First-principles data

| Crystal | Space group | Functional | Remark | Formation energy referenced to the C2/m phases of FePt$_{5}$ and FeAu$_{5}$ [meV/atom] |
|---|---|---|---|---|
| FePtAu$_{4}$ | C2/m | DFT (PBEsol) | doubtful: the cell and its end members may not have kept one structure | 18.91 |